Calculated properties

Formula & System & Method & Remark & Result \\
\hline
freestanding HfO2 membrane with (110) faces and 2 cation layers, derived from the tetragonal P42/nmc polymorph & indexed on a 3.6 × 3.6 × 5.2 Å cell, in-plane lattice relaxed, with areas as cut, bare & LDA on r²SCAN+rVV10 geometries & not checked against measurements; the film left that phase as it relaxed, and what it became depends on the search & surface excess energy per unit area relative to the parent crystal, averaged over both sides 0.950 J m⁻²; energy above the bulk monoclinic (P21/c) polymorph 885.3 meV per cation; vacuum-level difference ΔE_vac between the two sides (absolute value) 0.00 eV \\
nonpolar o-phase (Pbcn) ZrO2 (100) film with 6 layers of metal ions and vacuum on both sides & indexed on a 5.0 × 5.6 × 5.2 Å cell, in-plane lattice relaxed, with areas as cut, bare & one-shot HSE06 on r²SCAN+rVV10 orbitals and geometries & not checked against measurements; the Pbcn crystal isn't quite a minimum; the film left that phase as it relaxed, and what it became depends on the search & surface excess energy per unit area relative to the parent crystal, averaged over both sides 1.178 J m⁻²; energy above the bulk monoclinic (P21/c) polymorph 465.2 meV per cation \\
free-standing wurtzite (P6_3mc) ZnO(0001) slab with 6 cation layers & bare & LDA on r²SCAN+rVV10 geometries & not checked against measurements; the relaxation didn't fully converge; unsure, as the film's gap is nearly or fully closed in r2SCAN+rVV10; includes the effect of the field from its faces' net charge; it may have no barrier to the lower form; only metastable & surface excess energy per unit area relative to the parent crystal, averaged over both sides 1.663 J m⁻²; energy referenced to the bulk hexagonal wurtzite (P63mc) crystal 312.7 meV per cation \\